When a gain peak (mostly the symmetric N-H stretch of hydrogen-bonded NH2 bonded to Si) in the infrared difference spectrum (after less before, reacting groups only, field normal to the surface, 20 cm-1 line width) of the step Ru(chd)(CO)3 → Ru(chd)(CO)2* + CO (chd = 1,3-cyclohexadiene) on β-Si3N4(0001) covered with NH2 (6.0 nm⁻²) and NH (6.0 nm⁻²) (lateral cell size 1.5 nm²) is calculated with r2SCAN+rVV10 (remark: such values missed their lab check in r2SCAN+rVV10; the product may have lower forms), the harmonic wavenumber is 3537 cm-1. When the band of the bend of OH bonded to Sn (mixed with the Si-O stretch of OH bonded to Si; motion of the slab's own bonds; the higher in wavenumber of 2 such; one mode per cell) at the reacting site before the step Sn-O-H* + HfCl4 → Sn-O-HfCl3* + HCl (earlier: SnCl4 binds at O-H and loses Cl as HCl, then H2O replaces the grafted group's Cl with OH, releasing HCl (three times)) on (101)-oriented alpha-cristobalite SiO2 with 4.9 Q3 Si-OH surface sites per nm² (lateral cell size 1.6 nm²) is calculated with rev-vdW-DF2 (remark: such values missed their lab check in r2SCAN+rVV10), the harmonic wavenumber is 967 cm-1. We ran DFT (PBEsol) on the band of the Ge-H stretch of GeH bonded to three Si (one mode per cell) at the reacting site after the step NH3(g) → NH2* + H* (at neighbouring atoms of two dimers in one row (bare Ge and bare Ge)) on clean Si(001)-(2×1) surface (lateral cell size 2.4 nm²) (remark: the product may have lower forms) and found that its harmonic wavenumber is 2039 cm-1. When the band of the bend of NH bonded to C and Si (the lower in wavenumber of 2 such; one mode per cell) at the reacting site before the step O-H* + O-SiH2(NHtBu)* → (O)2SiH2* + tBuNH2 (earlier: SiH2(NHtBu)2 binds at O-H and loses NHtBu as tBuNH2) on InGaZnO4 (amorphous, surface OH: 6.9 nm⁻²) (lateral cell size 1.2 nm²) is calculated with r2SCAN+rVV10 (remark: such values missed their lab check in r2SCAN+rVV10; one small patch, and a learned potential made the glass), the harmonic wavenumber is 873 cm-1.